Simulation summary

HSE06 predicts that MgZnTi2O6 (space group R3) has an E_form of -2.8 eV atom⁻¹. G0W0 from r²SCAN, with spin-orbit coupling where it matters, at 300 K gives Ag2SiP2 (space group I-42d, No. 122) a conduction-band density of states mass from G₀W₀ of 0.36 m_e. a learned potential, harmonic, on a structure that the potential relaxed and DFT didn't predicts that MgMnF6 (space group R-3, No. 148) has a lowest Γ-point optical phonon frequency from a machine-learned potential (negative if imaginary) of 126 cm⁻¹, a ML-potential frequency of the top Gamma-point phonon excluding the LO shift of 666 cm⁻¹, a lowest cell-doubling zone-boundary phonon frequency (MLIP, imaginary modes shown as negative) of 87 cm⁻¹, a frequency of the most unstable phonon mode with a machine-learned interatomic potential (negative, or 0 if all modes are stable) of 0 cm⁻¹, an upper limit of the phonon spectrum predicted by an ML potential of 759 cm⁻¹ and a MLIP-predicted mean phonon wavenumber of 344 cm⁻¹. r2SCAN predicts that the (013) surface of Sc2S3 (space group Fddd) has a surface energy γ of 0.6 J/m2. Boltzmann equation in PBEsol predicts that chalcopyrite BeSnP2 (temperature: 300) has a directionally averaged lattice thermal conductivity κ_l at 300 K from the phonon BTE with PBEsol force constants of 31.07 W m-1 K-1, a lowest directional κ_L at 300 K from the PBEsol phonon Boltzmann transport equation of 29.16 W m-1 K-1, a max/min anisotropy ratio of κ_lat at 300 K from Boltzmann transport calculations using the PBEsol functional of 1.10, a mean relative phonon linewidth at 300 K (BTE, PBEsol) of 0.34 % and a fraction of lattice thermal conductivity due to wave-like tunneling at 300 K from the Boltzmann transport equation with PBEsol of 0.41 %. r2SCAN gives Cu3PSe4 (space group I-42m) a K_0 of 72 GPa. r²SCAN with the gap of HSE06, with independent particles predicts that GaAl3N4 (space group Pm, No. 6) has a 365 nm k value of the film of 0.00 and a n_film(365 nm) of 2.16. r²SCAN+rVV10 gives Ag2Mo2O7 (space group P-1) a K_0 of 71 GPa.